Calculated properties

free-standing (111) slab of polar orthorhombic (Pca21) Hf0.5Zr0.5O2 with 3 cation layers, polar along c, Hf and Zr ordered in alternate layers, positive face carrying 1 extra OH⁻ and negative face 1 extra H⁺ per 45 Å²
functional: r²SCAN+rVV10
remark: not checked against measurements
mean distance from OH to its 2 neighboring cations at the surface with negative polarization charge: 2.20 Å
Bader charge averaged over OH species bonded to 2 cations at the surface with negative bound charge: -0.71 e